With DFT-r2SCAN, we obtain for monoclinic EuZnB5O10 in P2_1/c a hull distance of 0.0 meV per atom, a cohesive energy (E_coh) of 6.33 eV per atom and a volumetric mass density of 4.64 g/cc.
Calculations on cubic BaIr4Bi12 intermetallic in Im-3 with r2SCAN+rVV10 yield a reflectivity for light of wavelength 450 nm of 59 %, a reflectivity for light of wavelength 550 nm of 59 %, a reflectivity for light of wavelength 633 nm of 59 % and a reflectivity for light of wavelength 650 nm of 58 %.
With r2SCAN+U, we obtain for monoclinic FeCrV4O12 (iron chromium vanadium oxide) in C2 a hole effective mass at 9° from the normal to the ab plane of 5.3 m₀, a valence-band hole effective mass at an angle of 9° to a of 19 m₀ and a m_h* along b of 23 m₀.
With DFT-r2SCAN, we obtain for lomonosovite (Na5Ti2Si2O9(PO4)) an electron effective mass at 5° from the b axis of 28 m₀.
Calculations on Co2Ni4Rh3 in P-1 with DFT-r2SCAN yield a plasma frequency of 4.30 eV, a Fermi velocity v_F (rms) of 3.08 ×10⁵ m/s, a bulk resistivity × electron mean free path of 11.6 ×10⁻¹⁶ Ω m², a smallest intraband plasma frequency of 4.04 eV, an ω_p,max of 4.52 eV and a ρλ product along the best axis of 10.8 ×10⁻¹⁶ Ω m².
Calculations on La6NiBi2 in P-62m with r2SCAN+rVV10 yield a DOS at the Fermi level (SOC included) of 0.80 per eV per atom.
Calculations on tetragonal La2RhPd3Sn4 intermetallic in P-4m2 with DFT-r2SCAN yield an enthalpy of formation of -0.84 eV per atom.
With DFT-r2SCAN, we obtain for La2ScSnO in P4/mmm a shortest Sc–O bond length of 2.17 angstrom, a shortest La–O bond length of 2.61 angstrom and a shortest La–Sn bond length of 3.39 angstrom.
Calculations on orthorhombic Sr3Au4Ga4 intermetallic in Immm with DFT-r2SCAN yield a modulus of rigidity (G) of 20.8 GPa, a Young's modulus of 56.1 GPa, a Poisson's ratio (μ) of 0.35, a volumetric mass density of 8.47 g/cc, a bulk modulus of 60.2 GPa and a universal anisotropic index of 0.51.
Calculations on monoclinic C13H15ClN2O in P2_1 with DFT-HSE06 yield a computed smallest direct gap of 3.47 eV and a bandgap calculated with spin–orbit coupling (SOC) of 3.47 eV.
With DFT-r2SCAN, we obtain for cubic MgNbOsAl intermetallic in F-43m an E(VB) − E(VB−1) of 0.00 eV.
Calculations on triclinic RbAgAuCl6 (rubidium silver gold chloride) in P1 with r2SCAN+rVV10 shifted to the HSE06 gap yield a n(589 nm) at 49° from the b axis of 1.83, a n (λ = 589 nm, E at 41° to a) of 2.78 and a refractive index at 589 nm at 28° to the c axis of 2.86.
Calculations on triclinic gold(I,III) chloride (AuCl2) in P-1 with r2SCAN+rVV10 shifted to the HSE06 gap yield a computed optical absorption onset relative to E_g of 0.40 eV, a photon energy at which the direct absorption coefficient reaches 10 μm⁻¹ of 1.84 eV and an ideal solar cell efficiency for a 0.5 μm thick absorber with direct absorption only of 19.7 %.
With r2SCAN shifted to the HSE06 gap, we obtain for tetragonal CaAgTeF in P4/nmm a computed optical absorption onset relative to E_g of 0.05 eV, a photon energy at which the direct absorption coefficient reaches 10 μm⁻¹ of 2.95 eV, an absorption coefficient at 589 nm from direct transitions of 0.00 per μm and an ideal solar cell efficiency for a 0.5 μm thick absorber with direct absorption only of 17.0 %.
With r2SCAN+rVV10, we obtain for CuC3N3H4Br in P-1 a computed smallest direct gap of 2.55 eV.
Calculations on LaInGa in P3m1 with DFT-r2SCAN yield an indium 5p occupation number per atom of 2.1, an occupied In 5p band center relative to the Fermi level of -2.23 eV, a gallium 4s occupation number per atom of 1.1, an occupied Ga 4s band center relative to the Fermi level of -6.46 eV, a gallium 4p occupation number per atom of 2.2 and an occupied Ga 4p band center relative to the Fermi level of -2.13 eV.